First-principles data

Within HSE06 ΔSCF on r²SCAN+rVV10 geometries, a surface Hf atom (bonded to 6 O, and to O of the adsorbate; 1.3 Å below the adsorbate-free surface's top heavy atom; one of 2 alike) beside intact adsorbed hexafluoroacetylacetone (enol) on bare monoclinic HfO2(-111) (coverage 0.76 per nm²) (remark: its lab check passed, but had no case like this; its calibration, in a metal, may not carry over; at best metastable, as a reacted form is lower; less sure for a transition metal in a compound) is found to have a Hf 4f7/2 BE (vs. E_vac of the adsorbate-free surface, one-point calibration to experiment) of 21.48 eV.